Computed values

crystal  system  theory  result
bare Cu(111)  Cl atom (bonded to Al, and to Cu of the surface) of intact adsorbed AlMe2Cl, coverage 1.14 per nm²  r2SCAN+rVV10  bond length d(Cl-Al) 2.28 angstrom; adsorbate–substrate bond distance d(Cl–Cu) 2.39 angstrom; z coordinate relative to the highest non-hydrogen atom of the slab without adsorbate 2.4 angstrom
α-quartz SiO2(0001) with 9.7 geminal silanols per nm²  Cl atom (bonded to Al; one of 3 alike) of intact adsorbed AlCl3, coverage 0.70 per nm²  r2SCAN+rVV10  bond length d(Cl-Al) 2.12 angstrom; z coordinate relative to the highest non-hydrogen atom of the slab without adsorbate 1.9 angstrom